Simulation summary

Crystal; Space group; Theory; Result
ScSe2; No. 12; DFT-r2SCAN; "highest phonon frequency 302 cm-1; highest longitudinal phonon frequency at gamma 302 cm-1; mean phonon frequency 157 cm-1; Debye temperature of the mean phonon frequency 301 K; widest phonon gap 0 cm-1; zero point energy 29.1 meV/atom"
Nd2MgTiO6; No. 14; DFT-r2SCAN; "rms displacement along one axis at 0 K (Nd) 0.033 Å; rms displacement along one axis at 0 K (Mg) 0.047 Å; rms displacement along one axis at 0 K (Ti) 0.037 Å; rms displacement along one axis at 0 K (O) 0.055 Å"